Within r2SCAN on r2SCAN+rVV10 geometries, a Cl atom (in Cl2Si; bonded to Si, and to Ir of the surface) of reacted SiH2Cl2 (split into Cl2Si (on Ir) and 2 × H (on Ir)) on clean Ir(111) (adsorbed at an areal density of 0.98/nm²) (remark: other products may be lower) is found to have a ground-state q$_{Bader}$(Cl) of -0.66 e, a Cl Bader charge (core-hole state, incl. hole charge) of -0.07 e and a ΔN$_{Bader}$ of the adsorbate (core-hole state minus ground state, overestimates charge transfer) of 0.70.
A Cl atom (bonded to 3 W of the surface) of reacted MoO2Cl2 (split into ClMoO2 (on W) and Cl (on W)) on clean W(110) (adsorbed at an areal density of 0.88/nm²) was studied in r2SCAN on r2SCAN+rVV10 geometries (remark: other products may be lower), where its ground-state q$_{Bader}$(Cl) equals -0.64 e, its Cl Bader charge (core-hole state, incl. hole charge) equals -0.12 e and its ΔN$_{Bader}$ of the adsorbate (core-hole state minus ground state, overestimates charge transfer) equals 0.56.
Within r2SCAN on r2SCAN+rVV10 geometries, a Cl atom (in Cl4Ta; bonded to Ta; accepting an H bond from O) of the adsorbed product of the step O-H* + TaCl5 → O-TaCl4* + HCl on hydroxylated (001) surface of monoclinic HfO$_{2}$ with 7.6 bridging OH groups per nm² (adsorbed at an areal density of 0.95/nm²) (remark: the product may have lower forms) is found to have a ground-state q$_{Bader}$(Cl) of -0.62 e, a Cl Bader charge (core-hole state, incl. hole charge) of 0.06 e and a ΔN$_{Bader}$ of the adsorbate (core-hole state minus ground state, overestimates charge transfer) of 0.23.
Within r2SCAN on r2SCAN+rVV10 geometries, a Cl atom (bonded to Mo, and to Ti of the surface; one of 2 alike) of intact adsorbed MoO2Cl2 on clean TiN(100) (adsorbed at an areal density of 0.86/nm²) is found to have a ground-state q$_{Bader}$(Cl) of -0.67 e, a Cl Bader charge (core-hole state, incl. hole charge) of -0.04 e and a ΔN$_{Bader}$ of the adsorbate (core-hole state minus ground state, overestimates charge transfer) of 0.61.
Within r2SCAN on r2SCAN+rVV10 geometries, a Cl atom (bonded to Ga; accepting 2 H bonds from O) of intact adsorbed GaCl on hydroxylated α-Al2O3(0001), with 15.3 bridging OH per nm² (coverage 0.73 per nm²) (remark: partly dissociated, with a bond stretched by over 18%) is found to have a ground-state q$_{Bader}$(Cl) of -0.75 e, a Cl Bader charge (core-hole state, incl. hole charge) of 0.01 e and a ΔN$_{Bader}$ of the adsorbate (core-hole state minus ground state, overestimates charge transfer) of 0.17.
Within r2SCAN on r2SCAN+rVV10 geometries, a Cl atom (bonded to Zn; accepting 2 H bonds from O) of intact adsorbed ZnCl2 on amorphous InGaZnO$_{4}$ bearing 6.9 OH groups per square nanometer (adsorbed at an areal density of 0.86/nm²) (remark: one small patch, and a learned potential made the glass; the surface is metastable, as it has a lower form; a bond of the surface opens) is found to have a ground-state q$_{Bader}$(Cl) of -0.66 e, a Cl Bader charge (core-hole state, incl. hole charge) of 0.06 e and a ΔN$_{Bader}$ of the adsorbate (core-hole state minus ground state, overestimates charge transfer) of 0.21.
Within r2SCAN on r2SCAN+rVV10 geometries, a Cl atom (bonded to Al, and to Al of the surface; one of 2 alike) of intact adsorbed AlCl3 on clean AlN(10-10) (adsorbed at an areal density of 1.08/nm²) (remark: at best metastable, as a reacted form is lower) is found to have a ground-state q$_{Bader}$(Cl) of -0.84 e, a Cl Bader charge (core-hole state, incl. hole charge) of -0.06 e and a ΔN$_{Bader}$ of the adsorbate (core-hole state minus ground state, overestimates charge transfer) of 0.18.
Within r2SCAN on r2SCAN+rVV10 geometries, a Cl atom (in Cl2In; bonded to In) of reacted InCl3 (split into Cl2In (on Co and Si) and Cl (on Co and Si)) on clean CoSi$_{2}$(111) with the surface stacking sequence Si/Co/Si (adsorbed at an areal density of 0.91/nm²) (remark: other products may be lower; a charge-transfer final state, so the main line may lie higher) is found to have a Cl Bader charge (core-hole state, incl. hole charge) of 0.06 e and a ΔN$_{Bader}$ of the adsorbate (core-hole state minus ground state, overestimates charge transfer) of 0.71.
Within r2SCAN on r2SCAN+rVV10 geometries, a Cl atom (bonded to Si of the surface; one of 2 alike) of reacted Cl2 (split into 2 × Cl (on Si)) on Si(100)-(2×1), with one F on each dimer atom (coverage 0.85 per nm²) (remark: other products may be lower) is found to have a ground-state q$_{Bader}$(Cl) of -0.70 e, a Cl Bader charge (core-hole state, incl. hole charge) of 0.03 e, a ΔN$_{Bader}$ of the adsorbate (core-hole state minus ground state, overestimates charge transfer) of 0.25 and a range of initial-state Cl 2p3/2 core-level shifts among like atoms (max − min) of 0.32 eV.
Within r2SCAN on r2SCAN+rVV10 geometries, a Cl atom (bonded to 3 Ru of the surface) of reacted BCl3 (split into BCl2 (on O and Ru) and Cl (on Ru)) on Ru(0001) surface with a 1/4 ML p(2×2) oxygen adlayer in hcp hollow sites (adsorbed at an areal density of 0.99/nm²) (remark: other products may be lower) is found to have a ground-state q$_{Bader}$(Cl) of -0.45 e, a Cl Bader charge (core-hole state, incl. hole charge) of -0.01 e and a ΔN$_{Bader}$ of the adsorbate (core-hole state minus ground state, overestimates charge transfer) of 0.59.
A Cl atom (bonded to Si, and to Ru of the surface; one of 2 alike) of intact adsorbed SiHCl3 on clean RuAl(110) (adsorbed at an areal density of 1.00/nm²) was studied in r2SCAN on r2SCAN+rVV10 geometries (remark: at best metastable, as a reacted form is lower), where its ground-state q$_{Bader}$(Cl) equals -0.74 e, its Cl Bader charge (core-hole state, incl. hole charge) equals -0.15 e and its ΔN$_{Bader}$ of the adsorbate (core-hole state minus ground state, overestimates charge transfer) equals 0.48.
A Cl atom (in ClH2Si; bonded to Si) of reacted SiH3Cl (split into ClH2Si (on Cu) and H (on Cu)) on clean Cu(111) (adsorbed at an areal density of 1.14/nm²) was studied in r2SCAN on r2SCAN+rVV10 geometries (remark: other products may be lower), where its ground-state q$_{Bader}$(Cl) equals -0.74 e, its Cl Bader charge (core-hole state, incl. hole charge) equals -0.09 e and its ΔN$_{Bader}$ of the adsorbate (core-hole state minus ground state, overestimates charge transfer) equals 0.62.
A Cl atom (in Cl3HOW; bonded to W; one of 2 alike) of the adsorbed product of the step O-WCl4* + H2O → O-WCl3(OH)* + HCl (earlier: WCl5 binds at O-H and loses Cl as HCl) on low-cristobalite SiO$_{2}$ (101) facet terminated by single silanols at 4.9/nm² (adsorbed at an areal density of 0.61/nm²) was studied in r2SCAN on r2SCAN+rVV10 geometries (remark: the product may have lower forms), where its ground-state q$_{Bader}$(Cl) equals -0.47 e, its Cl Bader charge (core-hole state, incl. hole charge) equals 0.13 e and its ΔN$_{Bader}$ of the adsorbate (core-hole state minus ground state, overestimates charge transfer) equals 0.20.
Within r2SCAN on r2SCAN+rVV10 geometries, a Cl atom (in Cl2HSi; bonded to Si; one of 2 alike) of the adsorbed product of the step N-H* + SiHCl3 → N-SiHCl2* + HCl on β-Si$_{3}$N$_{4}$(0001) slab terminated by 6.0 NH$_{2}$ and 6.0 NH per square nanometer of surface (adsorbed at an areal density of 0.67/nm²) (remark: the product may have lower forms) is found to have a ground-state q$_{Bader}$(Cl) of -0.77 e, a Cl Bader charge (core-hole state, incl. hole charge) of 0.01 e and a ΔN$_{Bader}$ of the adsorbate (core-hole state minus ground state, overestimates charge transfer) of 0.14.
A Cl atom (bonded to Ge of the surface) of reacted HCl (split into Cl (on Ge) and H (on Ge)) on bare Ge(100) p(2×2) surface with tilted dimers (adsorbed at an areal density of 0.78/nm²) was studied in r2SCAN on r2SCAN+rVV10 geometries (remark: other products may be lower), where its ground-state q$_{Bader}$(Cl) equals -0.57 e, its Cl Bader charge (core-hole state, incl. hole charge) equals 0.07 e and its ΔN$_{Bader}$ of the adsorbate (core-hole state minus ground state, overestimates charge transfer) equals 0.36.
A Cl atom (bonded to 3 Co of the surface) of reacted SiMe3Cl (split into C2H6Si (on Co), CH3 (on Co) and Cl (on Co)) on clean Co(0001) (adsorbed at an areal density of 1.19/nm²) was studied in r2SCAN on r2SCAN+rVV10 geometries (remark: other products may be lower), where its ground-state q$_{Bader}$(Cl) equals -0.57 e, its Cl Bader charge (core-hole state, incl. hole charge) equals -0.06 e and its ΔN$_{Bader}$ of the adsorbate (core-hole state minus ground state, overestimates charge transfer) equals 0.58.